r2SCAN run on Ge in Fd-3m, ordered substitutional alloy with Sn occupying 1/8 of the Ge sites, charge-neutral Ge7Sn cell with P-43m symmetry, under [111] uniaxial tensile stress, remaining stresses zero finished: separation of the neighboring germanium atoms pulled apart most under tensile loading to 12.5% strain = 2.742 angstrom, separation of the neighboring germanium atoms pulled apart most under tensile loading to 15% strain = 2.817 angstrom, separation of the neighboring germanium atoms pulled apart most under tensile loading to 17.5% strain = 2.900 angstrom, separation of the neighboring germanium atoms pulled apart most under tensile loading to 20% strain = 2.985 angstrom